Simulation summary

DFT-PBEsol predicts that Al1 Ga1 N1 P1 in Pmm2, #25 has an electronic density of states near the Fermi level (within about 0.2 eV) of 0.096 states/eV per atom, a polycrystalline shear modulus in the Voigt-Reuss-Hill approximation of 64.43 GPa, a modulus of elasticity (Hill average) of 164.2 GPa, a Poisson's ratio from the Hill-averaged bulk and shear moduli of 0.275, a Vickers hardness predicted by an empirical model of 9.728 GPa and a v_L (polycrystal) of 7.288 km s⁻¹.

DFT-PBEsol predicts that In3AlAs2Sb2 in P3m1 has a polycrystalline shear modulus in the Voigt-Reuss-Hill approximation of 22.47 GPa, a modulus of elasticity (Hill average) of 58.67 GPa, a stiffness matrix element C11 of 80.41 GPa, a stiffness matrix element C12 of 37.74 GPa, a stiffness matrix element C13 of 28.47 GPa and a stiffness matrix element C33 of 102.3 GPa.

GFN1-xTB (tight binding) gives C2 N2 Ti3 V1 in P4/mmm, #123 a bulk modulus of 252 GPa.

DFT (r2SCAN) gives Cu1 Lu3 O6 in P-1, #2 an electron effective mass of 1.67 m₀.

PET-OMat-S (machine-learned potential) gives Li2 Sr1 Te2 in P-3m1, #164 a frequency of the lowest Γ-point optical mode (negative values denote imaginary frequencies) of 70.64 cm⁻¹.

EAM (force field) gives Ag3 Pt1 in Pm-3m, #221 (+3% uniaxial strain along [111]) a volume of 16.1 Å3/atom.

PET-MAD-S 1.6 (machine-learned potential) predicts that Ag2 Ba1 Ga1 Ge1 in I-4m2, #119 has a frequency of the lowest Γ-point optical mode (negative values denote imaginary frequencies) of 25.53 cm⁻¹.

DFT-PBEsol gives Ba2 O3 Sr1 in Immm, #71 a volume of 19.4 Å3/atom.